Simulation summary

Formula  Symmetry  measured  Theory  Formation enthalpy [eV per atom]
PtOsLi2  P-6m2, no. 187  -  DFT (r2SCAN)  -0.21
CoRuP2  Pmn21  -  DFT (r2SCAN)  -0.11
CrSeI  P42/mmc, no. 131  -  r2SCAN+rVV10  -0.72
CdBa3N  P63/mmc, no. 194  -  DFT-PBEsol  -0.42
TiNaON  Pmmn, no. 59  -  DFT (r2SCAN)  -2.08
LaRa2I2Br5  P21/m, no. 11  -  r2SCAN+rVV10  -2.27
GaNaCs2I6  I4/m, no. 87  -  r2SCAN+rVV10  -1.19
Ti3SnH  P63/mmc  -  DFT (r2SCAN)  -0.40
Ga2Cs2As2O7  Imm2, no. 44  -  r2SCAN+rVV10  -1.88
Ba2AgF7  P-1  -  r2SCAN+rVV10  -3.01
CdS  P63/mmc, no. 194  CdS (greenockite, P63mc): formation enthalpy = -0.7753 eV/atom  HSE06+D3  -0.67
Li4Si2H  Cmmm, no. 65  -  DFT (r2SCAN)  -0.31